## Ru3RhCo2Al6 (Cmmm), +1.6% biaxial strain in the (001) plane, other dimensions held
DFT-PBEsol results
electronic DOS in a window of about ±0.4 eV centered on the Fermi energy: 0.666 states/eV per atom
E(ε) − E(0): 9.331 meV atom⁻¹
mean biaxial stress (tension positive): 7.201 GPa

## Fe2Mn (C2/m), -1.2% uniaxial strain along [001]
DFT (LDA) results
electronic DOS in a window of about ±0.4 eV centered on the Fermi energy: 1.116 states/eV per atom
maximum site-projected spin moment: 1.784 Bohr magnetons

## Ba3Se9Ti2Zr (P4mm), -1.2% biaxial strain in the (100) plane
DFT-PBE results
electronic DOS in a window of about ±0.4 eV centered on the Fermi energy: 0.271 states/eV per atom

## CoSe (Cmcm), +2% biaxial strain in the (001) plane
RPBE results
electronic DOS in a window of about ±0.4 eV centered on the Fermi energy: 0.900 states/eV per atom
maximum site-projected spin moment: 1.040 Bohr magnetons